Relaxed structures from a DFT study of an N vacancy near the interface of Si3N4 on the polar faces of Al0.25Ga0.75N

They can include metastable forms and reference structures, such as a clean host or a free molecule. Learned potentials proposed many of the starting structures, and made any amorphous part.

A reaction's end (Al20Ga55H23N145Si50, charge +1), relaxed in HSE06:
293
Lattice="11.4786 0 0 -0.4415 11.4701 0 -0.3003 -0.2072 23.7841" pbc="T T T"
H 7.287 10.362 0.013
N 10.189 1.199 0.478
N 0.026 6.628 0.535
N 9.166 4.401 0.673
N 6.982 1.979 0.805
N 3.819 2.712 0.829
N 0.74 3.517 0.836
N 6.071 5.024 0.754
N 2.104 8.9 0.848
N 10.548 9.678 0.832
N 4.295 11.076 0.769
N 8.288 7.368 0.914
N 5.219 8.04 0.897
N 1.622 0.412 0.973
N 3.081 5.802 0.972
N 7.461 10.43 1.004
Ga 8.736 2.491 1.236
Ga 10.125 7.853 1.321
Al 9.242 10.97 1.319
Ga 6.523 0.276 1.422
Ga 3.352 0.891 1.43
Al 0.392 1.678 1.358
Ga 5.673 3.188 1.386
Ga 10.941 4.867 1.385
Ga 7.817 5.56 1.416
Al 4.748 6.266 1.44
Ga 1.772 7.05 1.367
Al 0.821 10.186 1.428
Ga 2.564 4.087 1.453
Ga 6.962 8.639 1.506
Ga 3.882 9.331 1.487
N 9.218 10.926 3.246
N 0.342 1.753 3.28
N 8.783 2.503 3.256
N 5.643 3.309 3.349
N 10.951 4.84 3.306
N 7.803 5.52 3.339
N 10.076 7.831 3.296
N 0.836 10.07 3.343
N 6.514 0.2 3.373
N 3.479 0.948 3.382
N 2.558 4.048 3.405
N 4.81 6.325 3.365
N 1.715 7.112 3.375
N 6.915 8.62 3.418
N 3.874 9.322 3.415
Ga 1.673 0.445 3.911
Ga 10.087 1.233 3.947
Ga 6.985 2.008 3.918
Ga 9.189 4.276 3.936
Al 3.026 5.824 3.904
Ga 8.272 7.323 3.899
Ga 10.528 9.636 3.931
Ga 3.888 2.748 3.98
Ga 0.79 3.516 3.964
Al 6.064 5.042 3.952
Ga -0.045 6.597 3.966
Al 5.19 8.077 3.993
Al 2.123 8.854 3.996
Ga 7.439 10.429 3.958
Ga 4.332 11.14 4.03
N 6.073 5.023 5.84
N 2.977 5.842 5.841
N 8.24 7.322 5.822
N 1.68 0.452 5.893
N 10.094 1.202 5.909
N 6.983 1.951 5.898
N 3.877 2.744 5.925
N 0.759 3.545 5.929
N 9.244 4.291 5.897
N -0.055 6.559 5.948
N 5.164 8.125 5.877
N 2.15 8.855 5.903
N 10.515 9.597 5.928
N 7.424 10.445 5.92
N 4.365 11.128 5.986
Ga 10.007 7.799 6.357
Al 6.548 0.207 6.527
Ga 8.757 2.484 6.506
Ga 5.653 3.242 6.521
Ga 2.56 4.049 6.515
Al 10.969 4.8 6.522
Ga 7.835 5.521 6.457
Ga 4.758 6.313 6.495
Al 1.715 7.101 6.479
Ga 6.94 8.641 6.465
Al 3.883 9.368 6.517
Ga 3.447 0.96 6.558
Ga 0.381 1.734 6.558
Ga 0.826 10.142 6.56
Ga 9.208 10.893 6.562
H 9.536 7.494 7.993
N 6.568 0.206 8.435
N 10.989 4.849 8.428
N 7.785 5.488 8.401
N 1.765 7.117 8.376
N 6.926 8.63 8.419
N 3.93 9.339 8.409
N 3.456 1.02 8.522
N 0.425 1.718 8.535
N 8.774 2.493 8.452
N 5.631 3.267 8.482
N 2.614 4.017 8.483
N 4.836 6.314 8.462
N 0.917 10.26 8.528
N 9.26 10.863 8.526
Ga 9.198 4.306 9.029
Al 6.083 5.002 9.046
Ga 8.153 7.278 8.966
Al 5.206 8.093 9.021
Ga 10.098 1.236 9.121
Ga 6.99 1.994 9.091
Al 3.909 2.765 9.104
Ga 0.854 3.523 9.142
Ga 3.055 5.811 9.094
Ga 0.116 6.557 9.116
H 10.832 8.229 9.105
Ga 2.177 8.89 9.127
Ga 7.452 10.399 9.101
Ga 4.333 11.142 9.063
Al 1.768 0.505 9.178
Ga 10.704 9.862 9.355
N 8.4 7.396 10.845
N 9.211 4.316 10.947
N 6.148 5.008 10.937
N 5.232 8.087 10.907
N 3.92 2.78 11.003
N 2.982 5.85 11.037
N 0.009 6.626 10.995
N 4.284 11.052 11.003
N 1.715 0.47 11.099
N 10.08 1.302 11.059
N 7.05 1.984 11.06
N 0.833 3.502 11.131
N 2.192 8.817 11.09
N 7.457 10.414 11.058
N 10.595 9.814 11.317
Ga 6.481 0.171 11.598
Al 8.795 2.584 11.581
Ga 5.687 3.235 11.64
Ga 10.977 4.849 11.56
Ga 7.887 5.625 11.57
Ga 4.804 6.274 11.562
Ga 10.135 7.928 11.605
Ga 7.008 8.598 11.552
Al 3.95 9.27 11.609
Ga 3.504 0.982 11.711
Al 0.369 1.712 11.656
Al 1.704 7.081 11.709
Ga 2.62 4.064 11.791
Ga 9.134 11.057 11.823
Ga 0.994 10.147 11.933
H 0.243 1.503 13.231
H 3.736 1.133 13.292
N 6.11 0.03 13.428
N 8.952 2.95 13.384
N 6.993 8.262 13.428
N 10.809 5.197 13.47
N 8.096 5.773 13.476
N 5.022 6.101 13.454
N 9.998 7.809 13.488
N 1.401 7.168 13.563
N 4.072 8.688 13.554
N 5.581 3.145 13.732
N 2.954 4.287 13.662
N 9.032 0.012 13.822
N 1.605 9.845 13.837
H -0.011 4.532 13.905
Si 9.161 4.568 13.935
H 4.281 9.619 13.949
H 6.549 3.399 13.955
Si 8.406 7.411 14.008
Si 5.5 7.612 14.04
Si -0.207 6.843 14.125
Si 4.556 4.655 14.222
H 0.46 2.647 14.317
Si 2.401 8.351 14.332
H 9.33 10.993 14.383
Si 5.614 1.358 14.46
Si 6.963 11.206 14.501
Si 8.848 1.74 14.579
N 0.561 3.393 15.014
Si 2.18 3.911 15.132
Si 0.91 10.611 15.128
N 7.269 1.4 15.155
N 1.534 0.812 15.385
N 10.684 10.655 15.535
N 9.206 4.318 15.599
N 3.379 2.749 15.705
N 5.697 7.662 15.749
N 8.468 7.858 15.71
N 4.667 0.479 15.77
N 10.11 1.843 15.771
N 6.594 10.184 15.788
N -0.386 6.793 15.87
Si 10.623 3.463 16.033
N 4.704 4.843 15.95
N 2.818 8.049 16.013
Si -0.089 0.812 16.144
Si 3.032 1.19 16.147
H 9.038 5.102 16.215
N 1.947 5.261 16.255
Si 7.04 8.595 16.294
Si 4.537 3.353 16.847
Si 9.806 7.585 16.753
Si 4.383 7.935 16.751
N 1.289 10.022 16.758
Si 5.274 10.873 16.782
H 6.418 2.065 16.934
Si 0.492 5.755 17.012
Si 3.44 5.403 17.059
Si -0.363 10.201 17.158
N 4.248 9.581 17.379
N 11.07 4.22 17.472
Si 2.517 9.164 17.456
N 5.688 2.366 17.584
H 6.812 6.051 17.695
N 2.592 1.365 17.788
N 10.298 8.917 17.791
N -0.142 0.317 17.864
N 9.401 6.432 17.943
N 6.842 0.126 18.034
N 4.059 6.709 17.954
N 7.082 8.773 18.007
N 3.495 4.014 18.061
H 2.033 0.629 18.189
N 0.602 6.752 18.443
H 8.736 2.149 18.548
Si 7.93 5.995 18.651
Si 7.366 10.366 18.734
Si 2.675 2.737 18.798
Si 10.062 3.894 18.911
Si 5.899 1.285 19.014
N 9.653 2.213 18.977
N 8.356 4.433 19.202
Si 10.567 6.517 19.23
N 2.113 8.847 19.188
Si 10.363 0.687 19.278
N 8.975 10.676 19.353
Si 10.105 9.3 19.491
Si 6.499 8.127 19.569
Si 4.273 6.283 19.676
N 4.979 -0.065 19.812
N 1.304 3.034 19.829
Si 1.602 7.268 19.791
N 10.934 4.983 19.936
N 3.82 2.293 19.973
N 5.422 4.908 20.031
N 2.562 5.865 20.128
N 7.495 6.862 20.1
N 4.893 7.929 20.123
N 6.398 2.487 20.228
N 9.892 7.776 20.172
N 6.638 9.755 20.171
Si 7.102 4.059 20.294
N 2.137 0.321 20.357
N -0.027 9.89 20.439
Si 1.717 10.065 20.424
Si 1.127 4.661 20.471
Si 4.893 3.368 20.612
Si 3.77 0.733 20.652
Si 4.782 9.741 20.653
Si 1.126 1.6 20.904
N 10.988 0.934 20.999
H -0.384 10.702 20.955
Si 8.687 7.373 21.319
N 0.692 7.362 21.403
H 0.146 8.222 21.351
N 3.138 9.89 21.52
Si 7.259 10.087 21.768
N 8.372 0.272 22.017
N 7.34 4.325 22.033
N 0.769 4.826 22.186
N 9.538 6.026 22.212
N 8.194 8.737 22.181
H 7.562 0.827 22.31
N 4.063 0.942 22.331
N 4.497 3.644 22.265
N 5.529 10.149 22.257
Si 9.807 1.251 22.371
N 1.66 2.293 22.397
N 10.102 3.03 22.381
H 5.456 6.144 22.39
Si -0.176 6.235 22.488
Si 8.951 4.401 22.682
Si 5.751 4.751 22.782
Si 4.048 10.829 22.801
Si 3.412 2.411 22.89
Si 0.36 3.345 22.893
H 1.867 8.685 23.612
H 10.201 9.457 23.594
H 7.944 7.325 23.687
H 4.935 7.883 23.661
